DFT results

PBEsol+DMFT predicts that K3NiO2 (space group P41212) has a max. long-lived d moment (PM state) of 1.043 Bohr magnetons and a maximum instantaneous local moment of a d shell of 1.195 Bohr magnetons.
PBEsol+DMFT gives Cl substituting for S (next to 2 Ta and 1 V) in Ta2MoVS8 (space group Pmm2) (12.5% Cl) a max. long-lived d moment (PM state) of 0.444 Bohr magnetons and a maximum instantaneous local moment of a d shell of 1.856 Bohr magnetons.